Calculated properties

With r2SCAN shifted to the HSE06 gap, we obtain for LaAuN (I4/mmm) a refractive index at 589 nm (E ⊥ c) of 2.70 and a refractive index nc at 589 nm of 3.84.

Calculations on Co(NH3)2Cl2 (C2/m) with r2SCAN+U+rVV10 shifted to the HSE06 gap yield a refractive index nc at 589 nm of 1.69, a n(589 nm) for E ⊥ bc of 1.75 and a refractive index n along [010] at λ = 589 nm of 1.76.

Calculations on C10H6N2O6Re2 (P21/m) with r2SCAN+rVV10 shifted to the HSE06 gap yield a refractive index at 589 nm in a direction 32° from the a axis of 1.99, a refractive index n along [010] at λ = 589 nm of 2.14 and a refractive index (589 nm, 21° from c) of 2.37.

Calculations on C5H9Cl5MoNO2 (P21) with r2SCAN+rVV10 shifted to the HSE06 gap yield a refractive index n along [010] at λ = 589 nm of 1.77, a refractive index (589 nm, 36° from c) of 1.79 and a refractive index at 589 nm in a direction 42° from the a axis of 1.85.

With r2SCAN shifted to the HSE06 gap, we obtain for platinum diphosphide (Pnnm) an index of refraction along a at a wavelength of 589 nm of 5.78, a refractive index n along [010] at λ = 589 nm of 5.26 and a refractive index nc at 589 nm of 6.06.

Calculations on Ca2MnV2O8·2H2O (P-1) with r2SCAN+U shifted to the HSE06 gap yield a refractive index (589 nm, 14° from c) of 1.93, a real part of the refractive index at 589 nm with the electric field 35° off the b axis of 1.95 and a refractive index at 589 nm in a direction 14° from the a axis of 2.00.

Calculations on AgCo(SeO4)2 (C2/m) with r2SCAN+U shifted to the HSE06 gap yield a refractive index at 589 nm nearly normal to the ab plane of 1.35, a refractive index n along [010] at λ = 589 nm of 1.86 and a refractive index at 589 nm in a direction 5° from the a axis of 2.26.

Calculations on BaPtIrO6 (P312) with r2SCAN shifted to the HSE06 gap yield a refractive index at 589 nm (E ⊥ c) of 4.04 and a refractive index nc at 589 nm of 1.75.

Calculations on K3Tb2BiTe6 (C2/m) with r2SCAN+rVV10 shifted to the HSE06 gap yield a refractive index along c* at a wavelength of 589 nm of 2.80, a refractive index n along [010] at λ = 589 nm of 3.19 and an index of refraction along a at a wavelength of 589 nm of 3.19.

Calculations on C26H30O10 (P-1) with r2SCAN+rVV10 shifted to the HSE06 gap yield a refractive index at 589 nm in a direction 42° from the a axis of 1.56, a refractive index (589 nm, 30° from c) of 1.80 and a real part of the refractive index at 589 nm with the electric field 28° off the b axis of 2.07.

Calculations on Y6IrBr10 (P-1) with r2SCAN+rVV10 shifted to the HSE06 gap yield a refractive index at 589 nm in a direction 7° from the a axis of 2.20, a refractive index at 589 nm nearly normal to the ac plane of 2.53 and a refractive index (589 nm, 12° from c) of 2.63.

Calculations on K2IF7 (C2/c) with r2SCAN shifted to the HSE06 gap yield a refractive index (589 nm, 16° from c) of 1.63, a refractive index n along [010] at λ = 589 nm of 1.65 and a refractive index at 589 nm in a direction 55° from the a axis of 1.66.

Calculations on RbGdP2S6 (P-1) with r2SCAN+rVV10 shifted to the HSE06 gap yield a real part of the refractive index at 589 nm with the electric field 48° off the b axis of 2.22, a refractive index at 589 nm in a direction 32° from the a axis of 2.32 and a refractive index (589 nm, 38° from c) of 2.44.

Calculations on C11H13Cl2N3OPt (P-1) with r2SCAN+rVV10 shifted to the HSE06 gap yield a real part of the refractive index at 589 nm with the electric field 41° off the b axis of 1.61, a refractive index at 589 nm in a direction 42° from the a axis of 1.99 and a refractive index (589 nm, 38° from c) of 2.09.

With r2SCAN+U shifted to the HSE06 gap, we obtain for AgMnScCl6 (P-31c) a refractive index at 589 nm (E ⊥ c) of 1.92 and a refractive index nc at 589 nm of 1.91.

Calculations on SrCa(OH)2Br2 (P3m1) with r2SCAN shifted to the HSE06 gap yield a refractive index at 589 nm (E ⊥ c) of 1.75 and a refractive index nc at 589 nm of 1.76.

With r2SCAN+rVV10 shifted to the HSE06 gap, we obtain for CsRb2AgS2 (Pnnm) an index of refraction along a at a wavelength of 589 nm of 2.14, a refractive index n along [010] at λ = 589 nm of 2.01 and a refractive index nc at 589 nm of 1.95.

Calculations on AcRe2O8Br (C2/m) with r2SCAN shifted to the HSE06 gap yield a refractive index n along [010] at λ = 589 nm of 1.84, an index of refraction along a at a wavelength of 589 nm of 1.85 and a refractive index along c* at a wavelength of 589 nm of 1.91.

Experiment gives Rh(NH3)3Cl3 (phase not stated) a refractive index of 1.766 (least principal value). Calculations on triamminetrichlororhodium(III) (P21/m) with r2SCAN+rVV10 shifted to the HSE06 gap yield a refractive index at 589 nm in a direction 24° from the a axis of 1.82, a refractive index (589 nm, 29° from c) of 1.84 and a refractive index n along [010] at λ = 589 nm of 1.86.

Calculations on Au4SiP8 (I41/a) with r2SCAN shifted to the HSE06 gap yield a refractive index at 589 nm (E ⊥ c) of 5.13 and a refractive index nc at 589 nm of 5.01.

With r2SCAN+rVV10 shifted to the HSE06 gap, we obtain for Rb2CuMnS4 (Fddd) an index of refraction along a at a wavelength of 589 nm of 2.01, a refractive index n along [010] at λ = 589 nm of 2.20 and a refractive index nc at 589 nm of 2.40.

With r2SCAN shifted to the HSE06 gap, we obtain for KPu(PO4)2 (C2/m) a refractive index at 589 nm in a direction 45° from the a axis of 1.98, a refractive index at 589 nm in a direction 50° from the a axis of 2.04 and a real part of the refractive index at 589 nm with the electric field 33° off the b axis of 2.19.

Calculations on C28H24N2O2S (C2) with r2SCAN+rVV10 shifted to the HSE06 gap yield a refractive index (589 nm, 50° from c) of 1.80, a refractive index n along [010] at λ = 589 nm of 1.82 and a refractive index at 589 nm in a direction 17° from the a axis of 1.88.

With r2SCAN+rVV10 shifted to the HSE06 gap, we obtain for C15H16Cl2N2Pd (P-1) a refractive index at 589 nm in a direction 39° from the a axis of 1.73, a refractive index (589 nm, 55° from c) of 2.09 and a refractive index (589 nm, 51° from c) of 2.26.

Calculations on Li3SbS4 (I-42m) with r2SCAN shifted to the HSE06 gap yield a refractive index at 589 nm (E ⊥ c) of 2.20 and a refractive index nc at 589 nm of 2.24.

With r2SCAN+rVV10 shifted to the HSE06 gap, we obtain for C6H6IN (P32) a refractive index at 589 nm (E ⊥ c) of 2.01 and a refractive index nc at 589 nm of 1.83.

Calculations on C11H6ClMnO4S (P-1) with r2SCAN+rVV10 shifted to the HSE06 gap yield a refractive index (589 nm, 42° from c) of 1.82, a refractive index at 589 nm in a direction 36° from the a axis of 1.94 and a refractive index (589 nm, 48° from c) of 2.06.

Calculations on Mg2GaO2(BO3) (Pbam) with r2SCAN shifted to the HSE06 gap yield an index of refraction along a at a wavelength of 589 nm of 1.75, a refractive index n along [010] at λ = 589 nm of 1.74 and a refractive index nc at 589 nm of 1.74.

With r2SCAN+rVV10 shifted to the HSE06 gap, we obtain for C9H11NO3S (P21/m) a refractive index n along [010] at λ = 589 nm of 1.54, a refractive index at 589 nm in a direction 15° from the a axis of 1.88 and a refractive index (589 nm, 32° from c) of 1.95.

Calculations on PaZrI6 (P-31m) with r2SCAN+rVV10 shifted to the HSE06 gap yield a refractive index at 589 nm (E ⊥ c) of 2.30 and a refractive index nc at 589 nm of 5.25.

With r2SCAN+U shifted to the HSE06 gap, we obtain for TlV4O8 (Cm) a refractive index (589 nm, 21° from c) of 2.44, a refractive index n along [010] at λ = 589 nm of 2.41 and a refractive index at 589 nm in a direction 24° from the a axis of 2.68.

With r2SCAN shifted to the HSE06 gap, we obtain for Rb5PuO6 (C2/m) a refractive index at 589 nm in a direction 8° from the a axis of 1.92, a refractive index n along [010] at λ = 589 nm of 1.93 and a refractive index at 589 nm nearly normal to the ab plane of 1.95.